Simulation summary

Calculations on the reaction C2H4(g) → C2H4* (addition to dangling bonds; one C atom bonds to the bare site) at a bare Si atom at a step's edge on otherwise H-covered 4H-SiC(000-1) with bilayer steps (a neighbouring Si bears H, 2.62 nm² cell) with RPBE//r²SCAN+rVV10 (remark: not checked against measurements) yield an energy change on going from the separated reactants to the product of -0.21 eV.

With DFT-r2SCAN, we obtain for an O atom (bonded to 2 Ga and 1 Zn; to 3 Ga and 1 Zn without the defect; 2.02 Å from the defect) at interstitial H (charge -1; as a hydroxyl; nearest metals Ga at 2.4 Å, Ga at 2.6 Å, Ga at 2.6 Å, Ga at 2.8 Å and Zn at 2.8 Å) in amorphous ternary oxide containing gallium and zinc in a mole ratio of 5 to 1 (remark: not checked against measurements; a learned potential made the glass; it may ionize in a larger cell; metals trap two of the electrons, and in HSE06 such forms are almost never as stable as charge +1; includes a lasting rearrangement of the glass; without the cell's charged background, about 0.2 eV higher per unit of positive charge; with the core hole its sign may differ) an initial-state contribution to the O 1s binding energy shift from the average over O atoms in the defect-free film of -0.16 eV and an initial-state ΔBE(O 1s) vs. the same atom without the defect of -1.10 eV.

With r²SCAN+rVV10, we obtain for the reaction Si-O + H2 → Si-H + H-O of one molecule with one Si-O bond in vitreous SiO2 (at one 1.64 Å bond picked for a low product, with the attacked Si bonded to 4 O, and the leaving O to 2 Si at an angle of 157° to the bond, with the molecule beside it, before it reacts) (remark: a learned potential made the glass) a Bader charge on Si at the site of attack of 3.26 e, a Bader charge q(O) of the leaving atom of -1.64 e, a Bader effective charge of the attacking H atom from the molecule of -0.01 e and a transferred-H Bader charge of 0.01 e.

Calculations on vacancy-compensated Ba-doped Pca2₁ Hf0.5Zr0.5O2, Ba on 3.12% of cation sites and vacancies on 1.56% of O sites ((111) film at -1% biaxial strain, one quasi-random Zr16Hf15BaO63 cell) with DFT (LDA) (remark: not checked against measurements) yield a mean static relative permittivity at constant strain of 22.6, a static relative permittivity ε_r along the film normal at constant strain of 23.2, a mean electronic dielectric constant of 5.32, a static dielectric constant along the long a axis at fixed strain of 19.9, a static dielectric tensor component ε_22 at constant strain of 23.7 and an ε_c at fixed strain (static, polar axis) of 24.1.

Calculations on HgPd5As [#123] (r2SCAN structure) with r²SCAN + Boltzmann transport with a constant relaxation time (remark: this method missed its lab check on Hall coefficients for a constant mean free path; a component's sign depends on the scattering that is assumed) yield a weak-field ordinary Hall coefficient at 295 K with the magnetic field along the a axis of 0.805 ×10⁻¹⁰ m³/C, a low-field ordinary R_H (295 K, H ∥ c) of -1.06 ×10⁻¹⁰ m³/C and a direction-averaged ordinary low-field Hall coefficient R_H at 295 K (negative for electrons) of 0.182 ×10⁻¹⁰ m³/C.

Calculations on cyclo[CH(O)CHCHCHCH]* → CHCHCHCHCHO* on Mo(110) with harmonic transition-state theory on optB88-vdW//rev-vdW-DF2 (remark: the same calculation in rev-vdW-DF2 missed its lab check on barriers) yield a log10 k_f(200 °C) in s⁻¹ of 6.2, a log10 k_f(300 °C) in s⁻¹ of 7.4, a log10 k_f(400 °C) in s⁻¹ of 8.3 and a base-10 logarithm of the reverse reaction rate constant in s⁻¹ at 300 °C of 3.3.

Calculations on W substituting for Si at the (103)[010] symmetric tilt grain boundary in C11b WSi2 (one antisite atom per 1.00 nm²) with RPBE (remark: not checked against measurements) yield an E_seg(free surface) − E_seg(interface) per antisite atom in the Rice-Wang model, with E_seg negative if bound and the most stable site on either fracture surface of -0.61 eV.

With LAK + a Boltzmann-Landauer line model, we obtain for a polycrystalline CsCl-type IrAl interconnect line with a 1 nm nonconducting liner (trench twice as deep as wide, 295 K, diffuse walls, grain length three times the conductor's width) (remark: not checked against measurements; some of the line model's inputs missed their lab checks; the grain boundaries' resistance may not be converged) a line resistance (12 nm trench width) of 2560 Ω/μm.

With HSE06 on r²SCAN+rVV10 geometries, we obtain for layered hexagonal (held flat) GaN with Y on 8.33% of the cation sites (clamped to the wurtzite phase's (0001) plane at -1% biaxial strain, one quasi-random Ga44Y4N48 cell) (remark: not checked against measurements) a highest occupied level with respect to that of the wurtzite film, using the anions for alignment of 0.14 eV and a conduction-band minimum (CBM) position vs. that of the WZ film, with energies lined up at the anions of 0.01 eV.

Calculations on dissociative ionization of gaseous RuF2(CO) to RuF2⁺ + CO + 2e⁻ by electron impact with B2GP-PLYP-D3(BJ)//ωB97X-D3(BJ) (remark: not checked against measurements) yield a minimum energy thermochemically required for the reaction at 0 K of 11.45 eV.

Calculations on gaseous WO2(OEt)2⁺ (doublet, cation of: diethoxodioxotungsten) with ωB97X-D3(BJ) yield a maximum integrated Hirshfeld spin density on one terminal O atom directly bound to the central W of 0.88 and a Hirshfeld spin population on each ethoxo ligand of 0.

Calculations on an ordered monolayer of the carboxylic acid C5H10O2 (R-COOH → RCOO* + ½ H2, R = butyl) on clean Cu(100) single-crystal surface (4.51 molecules per nm², 2 per cell) with optB88-vdW on rev-vdW-DF2 geometries (remark: not checked against measurements; noisy by about 0.05 eV) yield a substrate workfunction (WF) before SAM deposition of 4.83 eV.

With DFT-r2SCAN, we obtain for a B_{i} center in cubic diamond (C) (remark: the guest may have taken a host atom's site; this charge state isn't settled) a r_min(B–C), charge state q = 0 of 1.57 Å, a r_min(B–C), charge state q = -1 of 1.57 Å and a r_min(B–C), charge state q = -2 of 1.54 Å.

Calculations on the jump of one solute Pd atom into a neighboring Rh vacancy in Rh [Fm-3m] (2.69 Å jump with fractional vector 0, 0.5, 0.5) with RPBE (remark: not checked against measurements) yield a migration barrier of 1.24 eV.

Calculations on an Y_{B} center in hexagonal BN (with the pure elements as reservoirs) with r²SCAN+rVV10 with HSE06 band edges (remark: not converged with the cell's size; not checked against measurements) yield a midgap formation energy of 3.30 eV and a stable charge state q at midgap E_F of 0.00 e.

Calculations on O-substituted wurtzite AlN (anion-site fraction 6.25%) with compensating cation vacancies (cation-site fraction 2.08%) ((0001) film at -1% biaxial strain, Al47N45O3 cell) with r²SCAN+rVV10 (remark: not checked against measurements) yield an open-circuit longitudinal sound velocity along the c axis of 11.22 km/s.